Simulation summary

19H-SiC, (10-10) in-plane biaxial strain of -1% / DFT-PBE / energy relative to the unstrained structure 4.059 meV/atom / direction-averaged in-plane stress σip (positive for tension) -5.525 GPa
HfZrTi2N4 (Pmmm), +0.8% biaxial strain in the (010) plane / SevenNet-l3i5 (machine-learned potential) / energy relative to the unstrained structure 2.284 meV/atom / direction-averaged in-plane stress σip (positive for tension) 4.125 GPa